Crystal	Symmetry	System	Theory	Remark	Result
TiV5 intermetallic	No. 12	(1 1 0) surface plane, slab thickness = 7.3 Å	r2SCAN+rVV10	-	density of states within about 0.2 eV of the Fermi level 1.145 states/eV per atom
GaAl2AsSb2 (0 1 0) surface	No. 8	slab thickness = 8.5 Å	N12	-	ionization energy 4.58 eV
BaLa4	I4/mmm	(101) surface, 11.0 Å film	r2SCAN	-	density of states within about 0.2 eV of the Fermi level 1.651 states/eV per atom
Co2ZrSi2	I4/mmm	-	PBEsol+DMFT	-	largest lasting moment of a d shell in the paramagnet 0.116 μB; largest instantaneous moment of a d shell 1.355 μB
Ta2W4CN5	No. 156	-	HSE06	-	density of states within about 0.4 eV of the Fermi level 0.288 states/eV per atom
LiSrCrF6	P312	neutral Sr interstitial, 27-atom cell	MS-B86bl	doubtful	calculated widest gap near the Fermi level 0.893 eV
PtNiCu2 intermetallic	No. 119	neutral Cu vacancy defect (site 1 of 2), relative to the pure elements, supercell of 32 atoms	PBEsol	-	formation energy 1.53 eV
Hf2SnSe6 (hafnium tin selenide)	-	Pb on the Sn site in a sheet, 1/4 substitution	r2SCAN	-	electron affinity 6.02 eV
Cr3Si-type trimolybdenum silicide	-	Cr on the Si site, 1/8 substitution	r2SCAN+rVV10	-	substitution energy 2.08 eV
Cd3HgZn4Te8	R3m	Ga substituting for Zn (site 2 of 4), 1 in 12	BEEF-vdW	doubtful: the moment doesn't fit the electron count, so bands are partly filled on this k-mesh	net spin moment of the cell 0.669 μB; largest spin moment on one atom 0.124 μB
Cs2UI5Br	I4mm	-	PBEsol	-	largest spin moment on one atom 1.960 μB; energy of mixing from Cs2UBr6 and Cs2UI6 in the Fm-3m structure 1.161 meV/atom
YPSe4	-	2D sheet	HISS+SOC	-	calculated widest gap near the Fermi level 2.678 eV; calculated gap between filled and empty levels 2.678 eV
MoSn5 intermetallic	No. 140	(1 0 0) surface plane, slab thickness = 3.6 Å	PET-OMat-S (machine-learned potential)	-	surface energy 0.71 J/m²
LaCoGeN	No. 129	-	rev-vdW-DF2	-	density of states within about 0.4 eV of the Fermi level 0.485 states/eV per atom
Rh2O3 (rhodium sesquioxide)	No. 60	(1 0 0) surface plane, slab thickness = 10.8 Å	r2SCAN	-	surface energy 1.57 J/m²
Cr4SnS8 (chromium tin sulfide)	No. 216	(0 0 1) surface plane, slab thickness = 5.0 Å	HSEsol	doubtful: this k-mesh is coarse for a metal	ionization energy 5.95 eV
ordered In0.5Al0.5S (1 0 0) surface	No. 5	slab thickness = 20.0 Å	HSE06	-	electron affinity 3.21 eV
ScInAl2N4 (scandium indium aluminum nitride)	No. 25	Zn on the Al site (site 1 of 2), 1/8 substitution	M08-HX	doubtful: the cells may be in different spin or electronic states, so their differences needn't come from the stated change	calculated widest gap near the Fermi level 3.744 eV; net spin moment of the cell 0.000 μB; largest spin moment on one atom 0.000 μB
RhPtNi2 intermetallic	No. 119	(1 0 0) surface plane, slab thickness = 3.6 Å	r2SCAN	-	density of states within about 0.2 eV of the Fermi level 0.948 states/eV per atom; largest spin moment on one atom 1.175 μB
ZnSnSb2	I-42d	-	WC	-	formation energy 0.06 eV per atom
Ba2Al intermetallic	No. 12	-	vdW-DF2	-	calculated band gap 0.00 eV
Nb5Si2P	No. 69	-	HSE06	-	density of states within about 0.4 eV of the Fermi level 0.421 states/eV per atom
TiZnIn2 intermetallic	No. 123	-	PBEsol	-	density of states within about 0.4 eV of the Fermi level 0.399 states/eV per atom; shear modulus (Hill average) 56.93 GPa; Young's modulus (Hill average) 142.6 GPa; elastic constant C11 173.4 GPa; elastic constant C12 56.20 GPa; elastic constant C13 59.76 GPa
Co4PdNi3 intermetallic	No. 12	(0 1 0) surface plane, slab thickness = 5.0 Å	r2SCAN	-	mean distance to the nearest neighbour 2.384 Å; distance between the film's outermost nuclei 3.830 Å; shortest distance between two atoms 2.346 Å